According to DFT-r2SCAN, γ-Si3N4 (#227) has a total-energy difference E − E_P63/m of 167.0 meV/atom.